DFT results

Crystal	System	Theory	Remark	Result
amorphous Al2O3 with 7.2 OH/nm²	reaction [C6H6N]* + GaCl3 → Cl* + [C6H6N]GaCl2 at a full inhibitor layer of aniline (bound by aniline + OH* → C6H6N* + H2O; 4.5 per nm²), simulation cell cross-section 1.11 nm²	r²SCAN+rVV10	an unconfirmed saddle; one patch of a glass that a learned potential made; the slab has a lower form	d(Ga–N) of the reacting pair at the TS 2.73 Å; d(Cl–Al) of the reacting pair at the TS 3.19 Å; d(Ga–Cl) of the reacting pair at the TS 2.29 Å; d(N–Al) of the reacting pair at the TS 1.85 Å
clean TiN(100)	reaction [C6H6N]* + GaCl3 → Cl* + [C6H6N]GaCl2 at a full inhibitor layer of aniline (bound by aniline → C6H6N* + ½ H2; 4.5 per nm²), simulation cell cross-section 1.78 nm²	r²SCAN+rVV10	an unconfirmed saddle	d(Ga–N) of the reacting pair at the TS 2.89 Å; d(Cl–Ti) of the reacting pair at the TS 2.63 Å; d(Ga–Cl) of the reacting pair at the TS 2.33 Å